DFT results

[DFT (PBE)] Cs₂PbF₆ in Fm3̄m, #225, on the lattice of Cs2GeF6: ⟨dNN⟩ = 2.358 angstrom, mean bond length between the Pb site and its 6 nearest neighbours = 2.103 angstrom
[DFT (PBEsol)] EuH₂ in Pnma, #62, +1.5% biaxial strain in the (001) plane, other dimensions held: ⟨dNN⟩ = 2.359 angstrom, minimum first-shell coordination distance d_min of H = 2.301 angstrom, longest center-to-vertex distance in the H coordination polyhedron = 2.927 angstrom
[DFT (PBE)] WMoN₂ in P3m1, #156, +5.4% shear strain between [11-20] and [1-100]: ⟨dNN⟩ = 2.147 angstrom, minimum first-shell coordination distance d_min of W = 2.119 angstrom, longest center-to-vertex distance in the W coordination polyhedron = 2.266 angstrom
[DFT (PBEsol)] Mn2SSe in R-3m, +3.6% biaxial strain in the (11-20) plane, other dimensions held (remark: not the ground state): ⟨dNN⟩ = 2.550 angstrom, minimum first-shell coordination distance d_min of Mn = 2.517 angstrom, longest center-to-vertex distance in the Mn coordination polyhedron = 2.692 angstrom
[DFT (PBEsol)] Fe₂Co₃Ni₃ in P4̄m2, #115, +3% shear strain between [110] and [001]: ⟨dNN⟩ = 2.421 angstrom, minimum first-shell coordination distance d_min of Co = 2.417 angstrom, longest center-to-vertex distance in the Co coordination polyhedron = 2.490 angstrom
[DFT (r2SCAN)] TiNbGe₂ in Cmmm, #65, -1.5% biaxial strain in the (001) plane, other dimensions held: ⟨dNN⟩ = 2.592 angstrom, minimum first-shell coordination distance d_min of Ge = 2.572 angstrom, longest center-to-vertex distance in the Ge coordination polyhedron = 3.044 angstrom
[DFT (PBEsol)] Fe₅Pt₂Ni₄Ag in Pmm2, #25, +2.25% shear strain between [010] and [001]: ⟨dNN⟩ = 2.529 angstrom, minimum first-shell coordination distance d_min of Ni = 2.512 angstrom, longest center-to-vertex distance in the Ni coordination polyhedron = 2.637 angstrom
[DFT (PBE)] Be₃CdO₄ in I4̄2m, #121, on the lattice of Be3ZnO4: ⟨dNN⟩ = 1.702 angstrom, mean bond length between the Cd site and its 4 nearest neighbours = 2.056 angstrom
[DFT (r2SCAN)] ScPb2TaO6 in Pmm2, -3% uniaxial strain along [100], other dimensions held: ⟨dNN⟩ = 2.035 angstrom, minimum first-shell coordination distance d_min of Ta = 1.851 angstrom, longest center-to-vertex distance in the Ta coordination polyhedron = 1.976 angstrom
[DFT (PBEsol)] HoIr₂Sn₂ in I4/mmm, #139, on the lattice of HoFe2Sn2: ⟨dNN⟩ = 2.694 angstrom, mean bond length between the Ir site and its 4 nearest neighbours = 2.565 angstrom
[DFT (PBEsol)] MnPt3 in Pm-3m, on the lattice of MnCo3: ⟨dNN⟩ = 2.431 angstrom, mean bond length between the Pt site and its 12 nearest neighbours = 2.431 angstrom
[DFT (PBEsol)] MgHgZnSe₃ in P3m1, #156, on the lattice of MgHgZnS3: ⟨dNN⟩ = 2.585 angstrom, mean bond length between the Se site and its 6 nearest neighbours = 2.620 angstrom